DFT results

## Fe3Zn [Cmmm]
r²SCAN results
volume: 12 Å³ per atom

## CoGaAl₂O₆ [R3]
r2SCAN+U results
formation energy: -2.5 eV per atom

## Nb3W3Re2C2 [P4mm], no spin
r²SCAN results
formation energy: -0.3 eV per atom

## CaPtF6 [R-3]
r²SCAN results
magnetic moment: 0.0 μB per atom

## HgF₄ [P2₁/c]
optB86b-vdW results
magnetic moment: 0.0 μB per atom

## VMoC₂ [P6₃/mmc]
r²SCAN results
bulk modulus: 330 GPa

## SrHf(BO₃)₂ [R-3]
G0W0 with the Bethe-Salpeter equation (from r2SCAN) results
remark: estimated for the indirect exciton, with the direct one at 7.06 eV
calculated optical gap by G0W0 and the Bethe-Salpeter equation: 6.96 eV

## LaInTe₂ [Pmmn]
HSE results
calculated band gap: 0.0 eV